According to DD-PBE0, oxygen vacancy in amorphous gallium–zinc oxide (Ga:Zn atomic ratio 1:2) (156-atom supercell, sample 7, EF at the CBM, referenced to ½O2) (remark: a learned potential made the glass; not checked against measurements) has a defect formation energy at the lowest-energy site, q = +2 of 3.98 eV and a defect formation energy at the lowest-energy site, q = 0 of 2.92 eV. According to HSE06 (relaxed in HSE06), interstitial H in amorphous In-Ga oxide (In:Ga = 1:1) (180-atom sample no. 7, Fermi level at the conduction band minimum, against ½H2) (remark: a learned potential made the glass; not checked against measurements) has a defect formation energy at the lowest-energy site, q = +1 of -1.34 eV and a ΔEf(q = -1) at the lowest-energy site, with q = -1 limited to the hydride of 0.82 eV. At the DD-PBE0 level, hydrogen interstitial (H_i) in a-In-Ga-Zn-O with In:Ga:Zn = 1:1:2 (162-atom supercell, sample 8, EF at the CBM, referenced to ½H2) (remark: a learned potential made the glass; not checked against measurements; includes a lasting rearrangement of the glass) shows a formation energy E_f at the most favorable site for OH with two neighboring trapped electrons at charge -1 of -0.58 eV. According to HISS, V_O in low-density a-InGaZnO4 (5.53 g/cm³) (168-atom supercell, sample 4, EF at the CBM, referenced to ½O2) (remark: a learned potential made the glass; not checked against measurements) has a defect formation energy at the lowest-energy site, q = 0 of 2.60 eV. At the HSE06 (relaxed in HSE06) level, oxygen vacancy in amorphous gallium–zinc oxide (Ga:Zn atomic ratio 5:1) (174-atom supercell, sample 1, EF at the CBM, referenced to ½O2) (remark: a learned potential made the glass; not checked against measurements; corrected for the glass's own relaxation) shows a defect formation energy at the lowest-energy site, q = +2 of 3.29 eV. According to HSE, H_i in a-In-Ga-O (In:Ga = 3:1) (180-atom supercell, sample 6, EF at the CBM, referenced to ½H2) (remark: a learned potential made the glass; not checked against measurements; includes a lasting rearrangement of the glass) has a formation energy E_f at the most favorable site for OH with two neighboring trapped electrons at charge -1 of 0.37 eV. At the HSE level, interstitial H in amorphous In-Zn oxide (In:Zn = 5:1) (174-atom sample no. 7, Fermi level at the conduction band minimum, against ½H2) (remark: a learned potential made the glass; not checked against measurements; the trap may ionise in a larger cell) shows a formation energy E_f at the most favorable site for OH with two neighboring trapped electrons at charge -1 of 0.79 eV. At the HISS level, an O vacancy in amorphous In-Ga-Zn oxide (In:Ga:Zn = 4:2:3) (168-atom sample no. 1, Fermi level at the conduction band minimum, against ½O2) (remark: a learned potential made the glass; not checked against measurements) shows a defect formation energy at the lowest-energy site, q = 0 of 3.16 eV. According to HSE06 (relaxed in HSE06), hydrogen interstitial (H_i) in a-In-Ga-Zn-O with In:Ga:Zn = 1:3:2 (168-atom supercell, sample 5, EF at the CBM, referenced to ½H2) (remark: a learned potential made the glass; not checked against measurements) has a defect formation energy at the lowest-energy site, q = +1 of -0.79 eV and a ΔEf(q = -1) at the lowest-energy site, with q = -1 limited to the hydride of 0.59 eV. According to DD-PBE0, hydrogen interstitial (H_i) in a-In-Ga-Zn-O with In:Ga:Zn = 4:1:1 (174-atom supercell, sample 5, EF at the CBM, referenced to ½H2) (remark: a learned potential made the glass; not checked against measurements; corrected for the glass's own relaxation) has a defect formation energy at the lowest-energy site, q = +1 of -0.87 eV.